DFT results

1. bare bixbyite In2O3(111), etch step CH3Cl(g) → CH3 (on 1 O) + Cl (on 2 In) (CH3Cl breaking its C-Cl bond), 1.78 nm² cell: r2SCAN+rVV10 chlorine–carbon separation in the transition state for the bond that breaks 2.45 Å, lower-bound value of the transition structure's imaginary frequency 460 cm⁻¹
2. clean monoclinic ZrO₂(1̄11) surface, etch step CH3Cl(g) → CH3 (on 1 O) + Cl (on 1 Zr) (CH3Cl breaking its C-Cl bond), 1.33 nm² cell: r2SCAN+rVV10 chlorine-carbon distance in the transition-state geometry, for the bond that breaks 2.32 Å, lower bound for the TS imaginary mode (magnitude) 535 cm⁻¹
3. unpassivated AlN(101̄0) surface, etch step CH3Cl(g) → CH3 (on 1 Al and 1 N) + Cl (on 1 Al) (CH3Cl breaking its C-Cl bond), 0.93 nm² cell: r2SCAN+rVV10 chlorine–carbon separation in the transition state for the bond that breaks 2.25 Å, lower-bound value of the transition structure's imaginary frequency 528 cm⁻¹